First-principles data

C6H18Cl4P2W (P21/c); r2SCAN+rVV10; Bader volume averaged over W sites: 13.7 Å^3; Bader volume averaged over C sites: 12.6 Å^3; Bader volume averaged over P sites: 10.9 Å^3; Bader volume averaged over H sites: 6.7 Å^3; Bader volume averaged over Cl sites: 31.0 Å^3
La5 Na1 S8 (I-4); r2SCAN; stiffness matrix element C16: -2.6 GPa